Task: estimate the r²SCAN result for a F dopant on a N site (FN) in delta-tungsten mononitride [P-6m2, No. 187] (F doping level: 12.5%).
Answer: DOS within ~0.4 eV of E_F 0.408 states/eV per atom

Task: estimate the r2SCAN+SOC result for Au2Zn2In [I4/mmm, No. 139].
Answer: DOS within ~0.4 eV of E_F 0.315 states/eV per atom

Task: estimate the GGA-PBEsol result for a neutral Au vacancy (11-fold site) in Au4Ag7 [P-6m2] (33-atom cell).
Answer: DOS within ~0.4 eV of E_F 0.262 states/eV per atom

Q: What does MS-PBEl give for a Cu dopant on a Ru site (CuRu) in RuNi3Al4 [Cmmm, No. 65] (sublattice concentration 1/4)?
A: The DOS within ~0.4 eV of E_F is 0.433 states/eV per atom.

Q: What does DFT-LDA give for Ag4Mn3Te8 [R-3m, No. 166]?
A: The DOS within ~0.4 eV of E_F is 0.521 states/eV per atom, the spin polarisation near the Fermi level is 36.79 % and the maximum site-projected spin moment is 4.034 μ_B.

Task: estimate the DFT-LDA result for Cu2SnTe3 [Cm, No. 8].
Answer: DOS within ~0.4 eV of E_F 0.242 states/eV per atom

Task: estimate the vdW-DF result for a Cl dopant on an O site (ClO) (next to 1 Cr and 2 Sc) in Sc2IrCrO8 [Cmmm, No. 65] (Cl doping level: 6.25%).
Answer: DOS within ~0.4 eV of E_F 0.458 states/eV per atom, spin polarisation near the Fermi level 10.30 %, cell spin magnetic moment 5.491 μ_B and maximum site-projected spin moment 1.726 μ_B

Task: estimate the GGA-PBEsol result for a neutral O vacancy in Mg2BiO4 [I41/amd] (28-atom cell).
Answer: DOS within ~0.4 eV of E_F 0.200 states/eV per atom

Q: What does HSE12s give for Nb2PtPd9 [P4/mmm, No. 123]?
A: The DOS within ~0.4 eV of E_F is 0.331 states/eV per atom.

Q: What does HISS give for a neutral Pt-on-Si antisite (4-fold site) in Sr2Pt4NiSi3 [P-4m2] (30-atom cell)?
A: The DOS within ~0.4 eV of E_F is 0.374 states/eV per atom.

Task: estimate the HSE result for a neutral Sc vacancy defect (VSc) (site 3 of 5) in MgSc14Hf [P4/mmm, No. 123] (32-atom host supercell).
Answer: DOS within ~0.4 eV of E_F 1.200 states/eV per atom

Task: estimate the r²SCAN result for WC-type molybdenum mononitride [P-6m2, No. 187].
Answer: DOS within ~0.4 eV of E_F 0.548 states/eV per atom

Q: What does optB88-vdW give for SrZn2Al5 [Immm] (remark: doubtful)?
A: The DOS within ~0.4 eV of E_F is 0.286 states/eV per atom.

Task: estimate the r²SCAN result for a neutral Ga vacancy defect (VGa) (site 3 of 4) in Y2AgGa9 [P4/mmm, No. 123] (24-atom host supercell).
Answer: DOS within ~0.4 eV of E_F 0.303 states/eV per atom

Q: What does HSE give for a neutral Zn vacancy defect (VZn) in Ca2Pt3Zn [R-3m, No. 166] (24-atom host supercell)?
A: The DOS within ~0.4 eV of E_F is 0.340 states/eV per atom.

Q: What does DFT-LDA give for NbMo2CrN4 [P3m1, No. 156]?
A: The DOS within ~0.4 eV of E_F is 0.522 states/eV per atom.

Task: estimate the r²SCAN result for an In dopant on a Ga site (InGa) in Rh7Ga [Fm-3m, No. 225] (sublattice concentration 1/4).
Answer: DOS within ~0.4 eV of E_F 0.994 states/eV per atom

Task: estimate the r²SCAN result for Pt6SiGe [Cm].
Answer: DOS within ~0.4 eV of E_F 0.324 states/eV per atom and mixing enthalpy with respect to C2/m Pt3Si and C2/m Pt3Ge 3.409 meV per atom

Task: estimate the MGGAC result for Sc4IrAg3 [R-3m].
Answer: DOS within ~0.4 eV of E_F 0.698 states/eV per atom

Task: estimate the TM result for P substituting for Ge (next to 1 Ge, 1 Si and 2 Sn) in Sn2SiGe2 [Cm] (12.5% P).
Answer: DOS within ~0.4 eV of E_F 0.251 states/eV per atom

Task: estimate the TASK result for a vanadium dopant on a Si site in tetragonal iron disilicide (sublattice concentration 1/16).
Answer: DOS within ~0.4 eV of E_F 0.469 states/eV per atom

Q: What does r²SCAN give for a Ta dopant on a Nb site (TaNb) in TiNbWAl9 [Cm, No. 8] (sublattice concentration 1/5)?
A: The DOS within ~0.4 eV of E_F is 0.219 states/eV per atom.

Task: estimate the r2SCAN+SOC result for TiPtNiZn [I-4m2, No. 119].
Answer: DOS within ~0.4 eV of E_F 0.571 states/eV per atom

Q: What does HSE give for a Ta dopant on a Hf site (TaHf) in HfIrAl5 [P4/mmm, No. 123] (sublattice concentration 1/4)?
A: The DOS within ~0.4 eV of E_F is 0.293 states/eV per atom.